Simulation summary

* monoclinic GaPt3Fe (C2/c): HSE06 calculated band gap 0.0 eV
* Cd3Hg2SeTe4 (Imm2): MACE-MPA-0 (machine-learned potential) (remark: without LO-TO splitting) highest Γ-point phonon frequency 157 cm⁻¹